DFT results

compound, symmetry, theory, result
CdZn6Se3Te4, R3m, Stillinger-Weber (force field), lowest optical phonon at the zone centre (negative if imaginary) 25.01 cm⁻¹
tetragonal InAuP2, P-4m2, PBEsol+D3(BJ), density of states within about 0.2 eV of the Fermi level 0.220 states/eV per atom; mean Fermi velocity 6.257 10⁵ m/s